| Compound | Symmetry | System | Method | Calculated band gap [eV] |
|---|---|---|---|---|
| Al1 Au1 Mg2 Te4 | I-42m | - | evGW0@PBEsol | 2.21 |
| Pb3Sn2S2Te3 | R3m | - | r2SCAN0 | 1.24 |
| Cl3 Si1 | R-3 | - | HSEsol | 6.30 |
| Cd2GeSiN4 | I-42m | -1.5% biaxial strain in the (001) plane | HSE06 hybrid DFT | 1.71 |